Simulation summary

SrIrP (No. 198), conduction-band electrons | HSE06 + SOC | Seebeck coefficient at 300 K (doping 1e+18 per cm³): 4 μV/K | Seebeck coefficient at 300 K (doping 1e+19 per cm³): 4 μV/K | Seebeck coefficient at 300 K (doping 1e+20 per cm³): 4 μV/K | Seebeck coefficient at 300 K (doping 1e+21 per cm³): 2 μV/K
ilmenite sodium metabismuthate, positive charge carriers (holes) | r²SCAN + SOC (remark: The undoped crystal's own electrons and holes change the coefficient by 10 μV/K or more up to 10¹⁸ per cm³ at 900 K, and the second set's often at heavier doping and lower temperature too. Those values hang on the gap, and on giving electrons and holes the same relaxation time. r2SCAN usually makes a gap too narrow. HSE06 gives these bands a gap of 2.66 eV; The holes are so heavy that they may hop rather than move in bands, which the calculation assumes) | Seebeck coefficient at 300 K (doping 1e+18 per cm³): 840 μV/K | Seebeck coefficient at 300 K (doping 1e+19 per cm³): 642 μV/K | Seebeck coefficient at 300 K (doping 1e+20 per cm³): 443 μV/K | Seebeck coefficient at 300 K (doping 1e+21 per cm³): 246 μV/K
Ga2Al4O8(O2) (No. 58), positive charge carriers (holes) | r²SCAN + SOC (remark: The holes are so heavy that they may hop rather than move in bands, which the calculation assumes) | Seebeck coefficient at 300 K (doping 1e+18 per cm³): 716 μV/K | Seebeck coefficient at 300 K (doping 1e+19 per cm³): 518 μV/K | Seebeck coefficient at 300 K (doping 1e+20 per cm³): 323 μV/K | Seebeck coefficient at 300 K (doping 1e+21 per cm³): 145 μV/K
CaLaBiTe (No. 160), conduction-band electrons | HSE06 + SOC | Seebeck coefficient at 300 K (doping 1e+18 per cm³): -314 μV/K | Seebeck coefficient at 300 K (doping 1e+19 per cm³): -260 μV/K | Seebeck coefficient at 300 K (doping 1e+20 per cm³): -99 μV/K | Seebeck coefficient at 300 K (doping 1e+21 per cm³): -25 μV/K
Y3GaC (No. 221), conduction-band electrons | r²SCAN + SOC (remark: The undoped crystal's own electrons and holes change the coefficient by 10 μV/K or more up to 10²⁰ per cm³ at 300 K, up to 10²⁰ at 600 K and up to 10²¹ at 900 K, and the second set's often at heavier doping and lower temperature too. Those values hang on the overlap, and on giving electrons and holes the same relaxation time. r2SCAN can close a real gap. HSE06 gives these bands no gap) | Seebeck coefficient at 300 K (doping 1e+18 per cm³): -35 μV/K | Seebeck coefficient at 300 K (doping 1e+19 per cm³): -38 μV/K | Seebeck coefficient at 300 K (doping 1e+20 per cm³): -58 μV/K | Seebeck coefficient at 300 K (doping 1e+21 per cm³): -37 μV/K
trirutile zinc antimonate, conduction-band electrons | r²SCAN + SOC | Seebeck coefficient at 300 K (doping 1e+18 per cm³): -317 μV/K | Seebeck coefficient at 300 K (doping 1e+19 per cm³): -138 μV/K | Seebeck coefficient at 300 K (doping 1e+20 per cm³): -37 μV/K
cubic rubidium hexafluorotitanate(IV), positive charge carriers (holes) | r²SCAN + SOC (remark: The holes are so heavy that they may hop rather than move in bands, which the calculation assumes) | Seebeck coefficient at 300 K (doping 1e+18 per cm³): 856 μV/K | Seebeck coefficient at 300 K (doping 1e+19 per cm³): 657 μV/K | Seebeck coefficient at 300 K (doping 1e+20 per cm³): 459 μV/K | Seebeck coefficient at 300 K (doping 1e+21 per cm³): 260 μV/K
CuAlGeS4 (No. 82), positive charge carriers (holes) | HSE06 + SOC | Seebeck coefficient at 300 K (doping 1e+18 per cm³): 673 μV/K | Seebeck coefficient at 300 K (doping 1e+19 per cm³): 476 μV/K | Seebeck coefficient at 300 K (doping 1e+20 per cm³): 289 μV/K | Seebeck coefficient at 300 K (doping 1e+21 per cm³): 139 μV/K
CaVF7 (No. 11), conduction-band electrons | HSE06 + SOC (remark: The electrons are so heavy that they may hop rather than move in bands, which the calculation assumes) | Seebeck coefficient at 300 K (doping 1e+18 per cm³): -802 μV/K | Seebeck coefficient at 300 K (doping 1e+19 per cm³): -604 μV/K | Seebeck coefficient at 300 K (doping 1e+20 per cm³): -406 μV/K | Seebeck coefficient at 300 K (doping 1e+21 per cm³): -214 μV/K
NaBa4B3N6 (No. 229), positive charge carriers (holes) | r²SCAN + SOC | Seebeck coefficient at 300 K (doping 1e+18 per cm³): 578 μV/K | Seebeck coefficient at 300 K (doping 1e+19 per cm³): 382 μV/K | Seebeck coefficient at 300 K (doping 1e+20 per cm³): 202 μV/K | Seebeck coefficient at 300 K (doping 1e+21 per cm³): 104 μV/K
huntite-type holmium aluminium borate, positive charge carriers (holes) | r²SCAN + SOC (remark: The holes are so heavy that they may hop rather than move in bands, which the calculation assumes) | Seebeck coefficient at 300 K (doping 1e+18 per cm³): 808 μV/K | Seebeck coefficient at 300 K (doping 1e+19 per cm³): 610 μV/K | Seebeck coefficient at 300 K (doping 1e+20 per cm³): 411 μV/K | Seebeck coefficient at 300 K (doping 1e+21 per cm³): 210 μV/K
C8H10CdK2N2 (No. 15), positive charge carriers (holes) | r²SCAN + SOC | Seebeck coefficient at 300 K (doping 1e+18 per cm³): 674 μV/K | Seebeck coefficient at 300 K (doping 1e+19 per cm³): 476 μV/K | Seebeck coefficient at 300 K (doping 1e+20 per cm³): 276 μV/K | Seebeck coefficient at 300 K (doping 1e+21 per cm³): 67 μV/K